Calculated properties

Compound, Space group, System, Functional, Remark, Result
zircon-type HfO₄Si, -, "Ga substitutional on Hf, with the pure elements as reservoirs", r2SCAN with HSE06 band edges, not checked against measurements, formation energy with the Fermi level at midgap 6.82 eV; stable charge state q at midgap EF -1 e
SiH4 adsorbed on bare amorphous InGaZnO4, -, "coverage 0.86 per nm², reacted: split into SiH3 (on O) and H (on Ga), 1 Si-H bond opened", HSE06-D3//r2SCAN+rVV10, "not checked against measurements; one small patch, and a learned potential made the glass; other products may be lower", reactive adsorption energy relative to the gas-phase molecule (negative = exothermic) -2.14 eV
amorphous SiO₂ surface with an OH density of 4.1 nm⁻², -, "reaction O-H* + Ru(EtCp)(NC4H4) → O-Ru(EtCp)* + pyrrole (Ru(EtCp)(NC4H4) = (ethylcyclopentadienyl)(pyrrolyl)ruthenium), 1.45 nm² cell", HSE06-D3(BJ)//r2SCAN+rVV10, r2SCAN+rVV10 missed its lab check on barriers; a lower path may exist; one patch of a glass that a learned potential made; the slab has a lower form, "activation barrier from the adsorbed state 1.23 eV; transition-state level, with the zero of energy at the separated reactants -0.40 eV"
O vacancy near the amorphous SiO₂/amorphous InGaZnO₄ interface (model 2), -, "5.3 Å into the amorphous SiO2 from interface 2, total charge 0, reaction: Si-Si + H2 → Si-H + H-Si", r2SCAN + harmonic transition-state theory, one path at one site in one model; may include a change elsewhere in the stack; only H's modes are counted; no tunnelling; not checked against measurements, "forward H/D kinetic isotope effect at 125 °C 1.7; forward H/D kinetic isotope effect at 400 °C 1.9; kr,H/kr,D at 125 °C 2.8; kr,H/kr,D at 400 °C 2.0"
one Al atom adsorbed on the (0001) face of Ru whose fcc hollows are saturated with H, -, -, transition-state theory on RPBE with r2SCAN+rVV10's prefactor, the same calculation in r2SCAN+rVV10 missed its lab check on barriers, single-path hopping rate in the most favourable direction at 25 °C 6.9e+09 s⁻¹; single-path hopping rate in the most favourable direction at 100 °C 3.4e+10 s⁻¹; single-path hopping rate in the most favourable direction at 250 °C 2.1e+11 s⁻¹; single-path hopping rate in the most favourable direction at 400 °C 5.9e+11 s⁻¹
Si, Fd-3m, "Sb_Si at the ESF on the (111) plane, charge 0, with its carrier, as in a heavily doped crystal", HSE06 on r2SCAN geometries (VASP), not checked against measurements; the cell has little or no gap, "E_seg at the site nearest the fault plane, negative for binding 0.002 eV; segregation energy at the lowest-energy site near the fault (negative = bound) -0.032 eV"
"Ca,O-codoped wurtzite AlN with 2.08% of the cation sites occupied by Ca and 2.08% of the anion sites by O", -, "stress-free, one quasi-random Al47CaN47O cell", hybrid DFT (HSE06), -, "longitudinal bulk acoustic wave velocity along the c axis, open circuit 10.95 km s⁻¹"
initially clean W(110) after adsorption of 10.6 O atoms per nm², -, 0.85 nm² cell, r2SCAN+rVV10, -, broken back-bond count per simulation cell 0.0